Simulation summary

formula; symmetry; case; theory; remark; calculated bandgap [eV]; observed
C2Cl16Si6; No. 2; -; r2SCAN+D3(BJ)-ATM; -; 5.0; -
CaNi4Sb2; No. 166; -; DFT-HSE06; -; 0.0; -
ordered Ga0.5In0.5CrO4; No. 164; -; DFT-HSE06; -; 2.1; -
Sc3Ag3Te2Se4; C2/m; -; DFT-HSE06; -; 1.3; -
Zr3RhFe2Al3; No. 189; -; DFT-HSE06; -; 0.0; -
MoWAl10; P312; -; DFT-HSE06; -; 0.0; -
CdAl4P4Te; No. 160; -; PBE0-1/3; -; 2.0; -
Np; P4/nmm; +3.6% biaxial strain in the (001) plane, other dimensions held; DFT-r2SCAN; -; 0.0; unstrained Np (β, P4/nmm): band gap 0 eV (metallic, no gap)
Ge2Se3; No. 148; -; r2SCAN+rVV10; -; 0.0; Ge2Se3 (amorphous): optical gap 1.8 eV
AgCuCdSiTe4; No. 82; biaxial ε∥ = -0.8%, (001) plane; DFT-HSE06; -; 1.2; -
TiOF; No. 92; -; DFT-HSE06; doubtful; 1.8; -
ordered K0.5Rb0.5UO3; No. 225; [111] axis strained uniaxially by +2%; DFT-PBEsol; -; 0.3; -
Ta7V; No. 166; -; MS-B86bl; -; 0.0; -
In8Al2N8BiSb; No. 6; -; DFT-PBEsol; -; 0.0; -
TiWIrCu; Pm; -; EV93; -; 0.0; -
In4Sb2Se9; No. 8; -; HSE06+D3(BJ); -; 0.5; -
ZrW4Se10; P-3m1; -; rev-vdW-DF2; -; 0.0; -
NbVO5; No. 129; -; DFT-HSE06; -; 3.0; -
Ga5ScN6; Pmm2; -; DFT (LDA); -; 2.1; -
C18H16N2O4; No. 2; -; HSE06+D3; -; 3.5; -
PbAl2O4; No. 11; -; LAK; -; 3.3; -
Ti3Cu4SiGe; P-6; on the lattice of Hf3Cu4SiGe; PBEsol+DMFT; -; 0.0; -
Hg2Cd4S3Se3; P3m1; +1.6% biaxial strain in the (0001) plane; B3LYP; -; 1.2; -
Pb2ZnS2Se; No. 36; -; DFT-PBEsol; -; 0.8; -
Cu2CdGeSeS3; No. 8; Cm ordering, 50% unlike pairs; DFT-HSE06; -; 1.2; -
Pt5Se9Te; Cm; -1.2% uniaxial strain along [001]; GAM; -; 0.0; -
FePd2; No. 62; -; OFR2; -; 0.0; -
YbCo2Ga2; No. 139; biaxial ε∥ = -1%, (001) plane; MN12-SX; 4f levels left out; 0.0; -
W3Co2Al3; No. 189; biaxial ε∥ = +2.4%, (11-20) plane; DFT-HSE06; -; 0.0; -
C6H5N3OS; No. 4; -; r2SCAN+rVV10; -; 2.8; -
CrTi2NbN4; Cm; spins parallel; DFT-HSE06; -; 0.0; -
orthorhombic LaInO3; Pnma; -; HSE06@PBE; -; 4.3; -